Crystal, Space group, Theory, Increase in the most magnetic element's local moment at the surface [μB]
Heusler Co₂FeGe, Fm3̄m, the study of a magnetic slab (r²SCAN), 0.04
Mn₂CoRu, F4̄3m, the study of a magnetic slab (r²SCAN), 0.57
Mn₃Co₄Si, I4/mmm, the study of a magnetic slab (r²SCAN), 0.54
Heusler Rh₂MnGe, Fm3̄m, the study of a magnetic slab (r²SCAN), 0.31
BaMn2Ru4O11, C2/c, the study of a magnetic slab (r²SCAN), -0.17